Simulation summary

covellite CuS in P63/mmc was studied in r2SCAN, where its width of the hyperbolic region equals 0.98 eV and its mean imaginary dielectric constant ε₂ due to interband transitions at wavelengths of 800 to 2500 nm equals 3.8.
Within r2SCAN, Sr2PdZn2 in C2/m is found to have a width of the hyperbolic region of 0.00 eV and a mean imaginary dielectric constant ε₂ due to interband transitions at wavelengths of 800 to 2500 nm of 35.
Within r2SCAN, Ca2LaRh in Cmcm is found to have a width of the hyperbolic region of 0.00 eV and a mean imaginary dielectric constant ε₂ due to interband transitions at wavelengths of 800 to 2500 nm of 33.
Sr2AuZn2 in C2/m was studied in r2SCAN, where its width of the hyperbolic region equals 0.00 eV and its mean imaginary dielectric constant ε₂ due to interband transitions at wavelengths of 800 to 2500 nm equals 40.
SrNiGa6 in P4/mmm was studied in r2SCAN, where its width of the hyperbolic region equals 0.00 eV and its mean imaginary dielectric constant ε₂ due to interband transitions at wavelengths of 800 to 2500 nm equals 35.
Within r2SCAN, SrCuZn2Al in Imm2 is found to have a width of the hyperbolic region of 0.00 eV and a mean imaginary dielectric constant ε₂ due to interband transitions at wavelengths of 800 to 2500 nm of 30.
Within r2SCAN, Rb2In7Bi in P-4m2 is found to have a width of the hyperbolic region of 0.00 eV and a mean imaginary dielectric constant ε₂ due to interband transitions at wavelengths of 800 to 2500 nm of 23.
Within r2SCAN, Hf4ZnInC2 in P-6m2 is found to have a width of the hyperbolic region of 0.00 eV and a mean imaginary dielectric constant ε₂ due to interband transitions at wavelengths of 800 to 2500 nm of 25.